rhombohedral ScRh<sub>4</sub>Ga<sub>3</sub> in R-3m, rhombohedral, palladium atom occupying a rhodium lattice site (8-fold site), 1 of 16 replaced by r2SCAN → lattice constant a 4.326 Å, unit-cell parameter c 21.05 Å, average distance from the dopant site to its 8 nearest neighbors 2.656 Å, ΔV/V (per-atom volumes) 0.446 %
monoclinic TaNbO<sub>5</sub> in Cc, monoclinic by HSE06 → lattice constant a 8.275 Å, unit-cell parameter b 6.433 Å, unit-cell parameter c 7.790 Å
CrIr2Rh in I-4m2 by r2SCAN → lattice constant a 3.794 Å, unit-cell parameter c 7.597 Å, ρ 16.38 g/cm³, average nearest-neighbor distance ⟨d<sub>NN</sub>⟩ 2.683 Å, min. internuclear distance 2.683 Å
A15 Cr<sub>3</sub>Ge, lead atom occupying a germanium lattice site, 1 of 8 replaced by r2SCAN → lattice constant a 4.585 Å, average distance from the dopant site to its 12 nearest neighbors 2.666 Å, ΔV/V (per-atom volumes) 2.558 %